Simulation summary

Calculations on Ga(Si) in 3C-silicon carbide (-1 charge state, 1 × 10²⁰ defects per cm³, excluding phonon scattering by free carriers) with HSE06 (partly with r2SCAN force constants) + T-matrix and Boltzmann transport (remark: the same calculation in r2SCAN missed its lab check on dopants that give free carriers; the defect's scattering is probably a little low) yield a mean phonon-defect scattering rate from the force-constant change alone (2 THz) of 0.0095 ns⁻¹, a mean phonon-defect scattering rate from the force-constant change alone (3 THz) of 0.049 ns⁻¹, a mean phonon-defect scattering rate from the force-constant change alone (4 THz) of 0.19 ns⁻¹, a mean phonon-defect scattering rate from the force-constant change alone (6 THz) of 2.5 ns⁻¹, a mean phonon-defect scattering rate from the force-constant change alone (8 THz) of 25 ns⁻¹ and a mean phonon-defect scattering rate from the force-constant change alone (12 THz) of 29 ns⁻¹.